Computed values

formula	symmetry	case	functional	E_g (DMFT, paramagnetic) [eV]	largest long-lived local moment of the paramagnet along a single axis from dynamical mean-field theory [μ_B]	highest DMFT-calculated instantaneous local moment along the quantization axis [μ_B]
LaFeZn2Ga4	P-4m2	double counting: fixed, bands: r2scan, kelvin: 600	r2SCAN+DMFT at 600 K with a fixed double counting, paramagnetic	0.0	1.89	2.24